First-principles data

When the surface reaction C2H2_ads → CHC_ads + H_ads on single-crystal Ir(211) is calculated with rev-vdW-DF2, the C-H distance in the transition state (breaking bond) is 1.50 Å, the magnitude of the transition state's imaginary frequency (rigid slab) is 779 cm-1, the net Bader charge on the adsorbate in the transition state is -0.47 e and the zero-point correction to the forward barrier is -0.16 eV.
When an O atom (bonded to 3 Hf at 2.10 to 2.21 Å; 5.5 Å into the amorphous HfO2 from the interface) in a stack of HfO2/In-terminated InP(001) is calculated with r2SCAN ΔSCF on HSE06 geometries (remark: atoms' shifts narrowly missed their lab check; one small model of the interface), the core-level O 1s binding-energy shift (relative to the mean line inside the amorphous HfO2) is -0.25 eV.
When SiH2SiH2_ad → 2 SiH2_ad on Mo(111) is calculated with harmonic transition-state theory on RPBE//rev-vdW-DF2 (remark: the barrier may be too low, as DFT didn't follow the whole path; the saddle is mainly another motion than the bond's breaking), the log10 of the forward rate constant in s⁻¹ (200 °C) is 6.5, the log10 of the forward rate constant in s⁻¹ (300 °C) is 7.7, the log10 of the forward rate constant in s⁻¹ (400 °C) is 8.6 and the log10 of the backward rate constant in s⁻¹ (300 °C, per site at unit coverages) is -3.5.
We ran r2SCAN+rVV10 on rev-vdW-DF2 geometries on an ordered monolayer of the carboxylic acid C11H5F17O2 (R-COOH → RCOO* + H*, R = 1H,1H,2H,2H-perfluorodecyl, H* on a surface anion) on pristine (-111) facet of monoclinic-phase ZrO2 (molecular coverage 3.38 nm⁻², 3 per periodic cell) (remark: not checked against measurements) and found that its reaction energy per molecule (from the uncoated surface and the gas, negative if favourable) is -3.18 eV.
When amorphous HfO2 with 6.7 OH per nm², after adsorbing 0.8 HF per nm² (1.20 nm² cell) is calculated with r2SCAN+rVV10 (remark: a rebuilt layer, which a real surface needn't reach; one patch of a glass that a learned potential made), the mean Bader charge before the modification (surface O bonded to 1 H of the added atoms) is -1.26 e and the mean Bader charge after the modification (surface O bonded to 1 H of the added atoms) is -1.26 e.
When an unsupported (111) nanosheet comprising 2 cationic layers of orthorhombic Pbcn-Hf0.5Zr0.5O2 (clean slab, Hf and Zr on alternating planes, indexed to a 4.9 × 5.7 × 5.2 Å bulk cell) is calculated with HSE06 on r2SCAN+rVV10 geometries (remark: not checked against measurements; the film left that phase as it relaxed, and what it became depends on the search), the excess energy per surface area (mean of both faces, relative to the crystal) is 1.207 J/m², the energy relative to the bulk monoclinic (P21/c) phase is 995.0 meV per cation and the magnitude of the difference between its faces' vacuum levels is 0.01 eV.
We ran r2SCAN+rVV10 on the band of the bend of OH bonded to Si (mixed with the Si-O stretch of OH bonded to Si; motion of the slab's own bonds; the higher in wavenumber of 2 such; 4 modes per cell) at the reacting site before the step O-H* + SiPh(OMe)3 → O-SiPh(OMe)2* + MeOH on hydroxylated α-cristobalite SiO2(101) (single silanols, 4.9 OH/nm²) (1.6 nm² surface cell) (remark: not checked against measurements) and found that its infrared intensity (per cell, field normal to the surface) is 140 km/mol.
When Mg replacing Ga at a screw-type threading dislocation with a c-type Burgers vector in hexagonal GaN (P63mc) (pure screw, b = [0001] along its own line, minimum-energy core found, single defect in a cell 10.4 Å long along the line) is calculated with r²SCAN (remark: not checked against measurements), the transition level above the bulk valence band (0/-1, at the core) is 1.28 eV and the transition level above the bulk valence band (0/-1, in the bulk) is 0.07 eV.